First-principles data

Calculations on the reaction RuCpEt(CO)2 → C9H9O2Ru* + H* (by C-H scission; RuCpEt(CO)2 = dicarbonyl(cyclopentadienyl)(ethyl)ruthenium) at a full inhibitor layer of butanethiol (bound by BuSH → C4H9S* + ½ H2; 5.7 per nm²), less one molecule per cell, on pristine Ru(0001) (in-plane cell area 1.57 nm², pressure of the gas 10 Pa) with transition-state theory on r²SCAN+rVV10 (remark: not checked against measurements; an unconfirmed saddle; with estimated vibrations) yield an Arrhenius E_a of the reaction from the adsorbed state at 250 °C of 1.11 eV, a log₁₀ of the Arrhenius prefactor for the surface reaction starting from the adsorbed state, in s⁻¹, at 250 °C of 11.0, a log10 of the forward rate constant from the adsorbed state (s⁻¹) at 250 °C of 0.4, a log10(k_−1/s⁻¹) for the reverse step at 250 °C of 5.5 and a log10 of the probability of reaction per gas-surface collision at 250 °C of -12.8.

Calculations on the reaction O-H* + MoO2Cl2 → O-MoO2Cl* + HCl at a full inhibitor layer of (dimethylamino)trimethylsilane (bound by SiMe3(NMe2) + H* → SiC3H9* + C2H7N; 0.7 per nm²) on model SiOCH: methylated a-SiO₂, 2.8 Si-CH₃ nm⁻², 1.4 OH nm⁻² (in-plane cell area 1.45 nm², pressure of the gas 10 Pa) with transition-state theory on rev-vdW-DF2//r²SCAN+rVV10 (remark: not checked against measurements; one patch of a glass that a learned potential made; the slab may have a lower form; with estimated vibrations) yield an Arrhenius E_a of the reaction from the adsorbed state at 400 °C of 1.01 eV, a log10 of the forward rate constant from the adsorbed state (s⁻¹) at 400 °C of 4.9, a log10(k_−1/s⁻¹) for the reverse step at 400 °C of 8.7 and a log10 of the probability of reaction per gas-surface collision at 400 °C of -9.4.

With transition-state theory on ωB97M-V//r²SCAN+rVV10, we obtain for the reaction MoCl5 → MoCl4* + Cl* on amorphous HfO₂ with 6.7 OH/nm² (in-plane cell area 1.19 nm², pressure of the gas 10 Pa) (remark: r2SCAN+rVV10 missed its lab check on sticking probabilities; includes a rearrangement of the surface; one patch of a glass that a learned potential made; other bonds change too) an Arrhenius E_a of the reaction from the adsorbed state at 250 °C of 0.37 eV and a log10 of the forward rate constant from the adsorbed state (s⁻¹) at 250 °C of 8.4.

Calculations on the reaction [C4H10N]* + MoCl5 → Cl* + [C4H10N]MoCl4 at a full inhibitor layer of butylamine (bound by BuNH2 → C4H10N* + ½ H2; 6.1 per nm²) on pristine W(110) (in-plane cell area 1.48 nm², pressure of the gas 10 Pa) with transition-state theory on rev-vdW-DF2//r²SCAN+rVV10 (remark: not checked against measurements; each molecule is taken to wait as the bound ion; from a constrained structure, not a true saddle; the adsorbed precursor is ionized, so this holds only at about one per cell; the top may be a constrained point on the way into the layer; with estimated vibrations) yield an Arrhenius E_a of the reaction from the adsorbed state at 400 °C of 2.04 eV and a log10 of the forward rate constant from the adsorbed state (s⁻¹) at 400 °C of -3.1.

With transition-state theory on optB88-vdW//r²SCAN+rVV10, we obtain for the reaction [C2H6N]* + Ru(tmm)(CO)3 → [C2H6N]Ru(tmm)(CO)2* + CO (Ru(tmm)(CO)3 = tricarbonyl(trimethylenemethane)ruthenium) at a full inhibitor layer of bis(dimethylamino)dimethylsilane (bound by SiMe2(NMe2)2 → SiC4H12N* + C2H6N*; 1.1 per nm²) on bare (100) face of TiN (in-plane cell area 1.78 nm², pressure of the gas 10 Pa) (remark: not checked against measurements; its electronic state is in doubt; with estimated vibrations) an Arrhenius E_a of the reaction from the adsorbed state at 250 °C of 1.63 eV, a log10 of the forward rate constant from the adsorbed state (s⁻¹) at 250 °C of -2.7 and a log10 of the probability of reaction per gas-surface collision at 250 °C of -18.6.

With transition-state theory on HSE06-D3(BJ)//r²SCAN+rVV10, we obtain for the reaction NH2* + imidazole → N2C3H3* + NH3 on amorphous Si₃N₄ with 4.3 NH₂ and 4.3 NH per 100 Å² of surface (in-plane cell area 1.16 nm², pressure of the gas 10 Pa) (remark: r2SCAN+rVV10 missed its lab check on sticking probabilities; its edge-sharing tetrahedra may be unusually reactive; one patch of a glass that a learned potential made; other bonds change too; the slab has a lower form; with estimated vibrations) an Arrhenius E_a of the reaction from the adsorbed state at 250 °C of 1.73 eV, a log10 of the forward rate constant from the adsorbed state (s⁻¹) at 250 °C of -4.3, a log10(k_−1/s⁻¹) for the reverse step at 250 °C of -0.1 and a log10 of the probability of reaction per gas-surface collision at 250 °C of -12.6.

Calculations on the reaction [C4H9O3P]H* + Mo(NtBu)2(NMe2)2 → [C4H9O3P]Mo(NtBu)2(NMe2)* + HNMe2 (Mo(NtBu)2(NMe2)2 = bis(tert-butylimido)bis(dimethylamido)molybdenum) at a full inhibitor layer of butylphosphonic acid (bound by BuPO3H2 + OH* → PC4H10O3* + H2O; 5.4 per nm²) on amorphous Al₂O₃ with 7.2 OH/nm² (in-plane cell area 1.11 nm², pressure of the gas 10 Pa) with transition-state theory on optB88-vdW//r²SCAN+rVV10 (remark: not checked against measurements; crowded by its periodic images; one patch of a glass that a learned potential made; the reference layer relaxed to a lower form; the slab has a lower form; with estimated vibrations) yield an Arrhenius E_a of the reaction from the adsorbed state at 250 °C of 1.08 eV and a log10 of the forward rate constant from the adsorbed state (s⁻¹) at 250 °C of 2.1.

With transition-state theory on optB88-vdW//r²SCAN+rVV10, we obtain for the reaction Ru(dmbd)(CO)3 → Ru(dmbd)(CO)2* + CO* (Ru(dmbd)(CO)3 = tricarbonyl(2,3-dimethylbutadiene)ruthenium) at a full inhibitor layer of butanethiol (bound by BuSH → C4H9S* + ½ H2; 6.1 per nm²), less one molecule per cell, on pristine Cu(111) (in-plane cell area 1.48 nm², pressure of the gas 10 Pa) (remark: not checked against measurements; a higher saddle may lie on the way; from a constrained structure, not a true saddle; the inhibitors move aside, over an unknown barrier; the top may be a constrained point on the way into the layer; with estimated vibrations) an Arrhenius E_a of the reaction from the adsorbed state at 250 °C of 2.82 eV, a log10 of the forward rate constant from the adsorbed state (s⁻¹) at 250 °C of -16.1, a log10(k_−1/s⁻¹) for the reverse step at 250 °C of 1.5 and a log10 of the forward turnover frequency in s⁻¹ at 250 °C, neglecting the reverse reaction of -23.7.

With transition-state theory on rev-vdW-DF2//r²SCAN+rVV10, we obtain for the reaction MoO2(acac)2 → C10H13MoO6* + H* (by C-H scission; MoO2(acac)2 = bis(acetylacetonato)dioxomolybdenum) at a full inhibitor layer of butanethiol (bound by BuSH → C4H9S* + ½ H2; 5.9 per nm²) on pristine Mo(110) (in-plane cell area 1.54 nm², pressure of the gas 10 Pa) (remark: not checked against measurements; from a constrained structure, not a true saddle; the inhibitors move aside, over an unknown barrier; with estimated vibrations) an Arrhenius E_a of the reaction from the adsorbed state at 250 °C of 4.94 eV, a log10 of the forward rate constant from the adsorbed state (s⁻¹) at 250 °C of -38.1 and a log10 of the probability of reaction per gas-surface collision at 250 °C of -51.1.

Calculations on the reaction [C4H9O3P]H* + MoCl5 → [C4H9O3P]MoCl4* + HCl at a full inhibitor layer of butylphosphonic acid (bound by BuPO3H2 + H* → PC4H10O3* + H2; 5.1 per nm²) on Si(100)-(2×1), with one H on each dimer atom (1.18 nm² cell, gas at 10 Pa) with transition-state theory on HSE06-D3(BJ)//r²SCAN+rVV10 (remark: not checked against measurements; from a constrained structure, not a true saddle; its electronic state is in doubt; the true top may be higher; with estimated vibrations) yield an Arrhenius E_a of the reaction from the adsorbed state at 400 °C of 2.20 eV, a log10 of the forward rate constant from the adsorbed state (s⁻¹) at 400 °C of -3.8 and a log10 of the probability of reaction per gas-surface collision at 400 °C of -16.3.